DFT results

When orthorhombic Gd5Y3O12 (space group I212121) is calculated with r2SCAN (remark: without scattering by spins), the lattice thermal conductivity along a at 300 K by the Boltzmann equation in r2SCAN is 9.86 W/(m K), the lattice thermal conductivity along b at 300 K by the Boltzmann equation in r2SCAN is 9.88 W/(m K), the lattice thermal conductivity along c at 300 K by the Boltzmann equation in r2SCAN is 9.53 W/(m K), the mean lattice thermal conductivity with one isotope of each element at 300 K by the Boltzmann equation in r2SCAN is 9.81 W/(m K) and the lattice thermal conductivity in its best direction at 300 K by the Boltzmann equation in r2SCAN is 9.88 W/(m K).
When hexagonal LiTl3Mo2O8 (space group P63mc) is calculated with Boltzmann equation in r2SCAN, the mean width of the phonons, as a share of their frequency, in r2SCAN at 300 K is 29.7 %.
When orthorhombic MgNiIr (space group Imma) (pair: Ir Ni) is calculated with a learned potential, the cost of the cheapest exchange of two atoms by a learned potential, in cells that it relaxed and DFT didn't is 0.08 eV and the height of the lowest other order in the smallest cells, or in any if it lies clearly below the crystal, by a learned potential, in cells that it relaxed and DFT didn't is -17 meV per atom.
When BiSbTe3 (space group P2/m) is calculated with r2SCAN+rVV10, the formation energy is -0.20 eV/atom.